Calculated properties

Task: estimate the r²SCAN result for a Zn vacancy with added 2 H near the interface of amorphous Al2O3 on ZnO(11-20) (distance from interface 1 into the ZnO: 2.3 Å) (remark: one site in one model; shallow levels aren't counted).
Answer: stable charge across the gap of ZnO 0.00 e